Simulation summary

With HSE06-D3(BJ)//r2SCAN+rVV10 with a CCSD(T) cluster correction, we obtain for the etch step (*N)SiCl3 + HF(g) → *NH + SiCl3F(g) (HF breaking the last Si-N back bond; once the site has reacted with 2 HCl) on β-Si3N4(0001) with 6.0 Cl and 6.0 NH per nm² (1.50 nm² cell) (remark: not checked against measurements; includes the strain of a crowded layer) an E_ads of the reactant (negative if bound) of -0.18 eV, an energy of reaction for infinitely separated reactants and products of -1.41 eV, a reaction energy before product desorption (relative to isolated reactants) of -1.98 eV and an E_des of the gaseous product of 0.56 eV.
Calculations on a complex of Zr at the Hf position and Ti at the Hf position (ZrHf–TiHf) in polar orthorhombic hafnia (Pca2_1, orthorhombic) (charge -1, spin 1/2, about C1 symmetry, nucleus: Ti with 7 O at 2.03 to 2.39 Å, part of the defect and with the most spin) with PBEsol on HSE06 geometries (remark: the electron may be partly the host's own) yield a Voronoi spin population of the atom of 0.838 electrons.
With B3LYP-D4/C-PCM with no outer waters, we obtain for aqueous [Ca(C6H5O2)(H2O)5]⁺ (pentagonal bipyramidal, singlet, ligand bound by 1 phenolic O and 1 phenolic OH, protonated at coordinated phenolic O; ligand, in any protonation state: catecholate) a distance from the most positive H to its bonded O atom of 0.970 Å, a ZPE of 563.9 kJ mol⁻¹ and a coordination number of the Ca center of 7.
Calculations on an In atom (bonded to 6 O; 3.91 Å from the defect) at an O vacancy with one H 2.5 Å away (charge -1; as H on metal; the missing O was bonded to 2 In and 1 Ga; the metals nearest to the vacant site are In at 1.4 Å, Ga at 1.6 Å, In at 2.2 Å, In at 3.2 Å and In at 3.5 Å) in amorphous 10:1:1 indium-gallium-zinc oxide with r²SCAN (remark: not checked against measurements; a learned potential made the glass; metals trap two of the electrons, and in HSE06 such forms are almost never as stable as charge +1; without the cell's charged background, about 0.2 eV higher per unit of positive charge; with the core hole its sign may differ) yield an initial-state In 1s core-level shift (CLS) from the mean In binding energy in the defect-free film of 0.29 eV and an initial-state contribution to the In 1s binding energy shift, referenced to the same atom with no defect present of 0.13 eV.
With DD-r2SCAN, we obtain for a complex of a vacancy on the Si sublattice and Ge at the Si position (VSi–GeSi) in 4H-silicon carbide (both defect sites at hexagonal (h) Si positions, net magnetization 3 μB in charge state -1 and 2 μB in charge state -2, with charge state -2 in a metastable structure) (remark: the spin is unsure; the pair isn't bound at some charges) a (−1/−2) level relative to the valence band maximum of 2.66 eV and a (−1/−2) level's depth below the conduction band minimum of 0.84 eV.
Calculations on the reaction HCOOH* → HCO* + OH* on Ru(0001) precovered with 1.3 dmbd per nm² (1.59 nm² cell, dmbd: 2,3-dimethylbutadiene) with r2SCAN+rVV10//rev-vdW-DF2 (remark: the same calculation in rev-vdW-DF2 missed its lab check on clean surfaces' barriers; the clean surface's cell may differ in width) yield a change in transition-state energy from the clean surface, with both energies relative to the gas of -0.06 eV.
Calculations on an O atom (bonded to 3 In and 2 Zn; 2.85 Å from the defect) at interstitial H (charge -1; as H on metal; nearest metals In at 1.8 Å, In at 1.9 Å, Zn at 2.2 Å, Zn at 3.5 Å and In at 3.5 Å) in amorphous In-Zn oxide (In:Zn = 5:1) with r²SCAN (remark: such values missed their lab check; a learned potential made the glass; usually not the lowest form at this charge) yield a ¹⁷O quadrupolar coupling constant C_Q of 1.45 MHz and a quadrupole asymmetry parameter η of 0.30.
With transition-state theory on r2SCAN+rVV10, we obtain for the reaction Si-H + H2S → Si-SH + H2 of one molecule with one Si-H bond in silicon (amorphous, hydrogenated, 10 at.% H, cell formula H12Si108) (typical bond of 1.49 Å, target Si with 2 H and 2 Si neighbours, departing H with 1 Si neighbours) (remark: not checked against measurements; a learned potential made the glass; no tunnelling or back reaction) a log10 of the frequency factor in s⁻¹ at 25 °C, zero-point term included of 14.1, a log10 rate coefficient (s⁻¹, molecule already at the bond, 400 °C) of 2.3, a log10 of the frequency factor in s⁻¹ at 400 °C, zero-point term included of 13.1, a log10 rate coefficient (s⁻¹, molecule already at the bond, 900 °C) of 6.7 and a log10 of the frequency factor in s⁻¹ at 900 °C, zero-point term included of 12.9.
Calculations on the V_Ir–Cl complex in tetragonal iridium oxide (P4_2/mnm, tetragonal) (Cl neighboring 4 O, incl. Ir vacancy formation, μ_Cl from HCl with H2 as product, μ_Ir from pure Ir) with RPBE on rescaled r2SCAN geometries (remark: not checked against measurements) yield an energy of solution ΔE_sol (ZPE not included) of 6.11 eV and a solution energy including r2SCAN zero-point energy of 6.11 eV.
Calculations on a single Cr atom adsorbed on Nb(110) with r2SCAN+rVV10 yield a shortest interatomic distance to Nb at the equilibrium adsorption site (lowest in energy) of 2.68 Å, a vertical adatom height in the most favourable adsorption site, referenced to the clean surface's outermost atom of 2.07 Å, a QTAIM (Bader) charge at the minimum-energy site of 0.00 e and a magnitude of the adatom's Hirshfeld magnetic moment (spin only) at the lowest-energy site of 4.14 Bohr magnetons.
Calculations on Ta(i) diffusion in baddeleyite (zirconium dioxide) (path: the lowest for long-range travel along one line, charge +2) with r²SCAN (remark: a rival form or path lies close; the supercell may bias an open shell's anisotropy; a doubtful electronic state; it may have changed its form; not checked against measurements) yield a migration barrier Em (ε_biaxial = -2%, (001) plane) of 2.705 eV.
Calculations on nitrogen-deficient layered hexagonal AlN (no buckling allowed) with Be at a cation fraction of 18.8% compensated by vacancies at 6.25% of the nitrogen positions (zero external stress, random alloy modelled by one Al39Be9N45 SQS) with r2SCAN+rVV10 (remark: not checked against measurements) yield an a-axis lattice constant of 3.266 Å and a cell length c of 4.077 Å.